Computed values

monoclinic NaMoO3F (0 1 0) [#11] (film thickness 3.7 Å) was studied in r²SCAN, where its surface energy γ equals 0.36 J/m².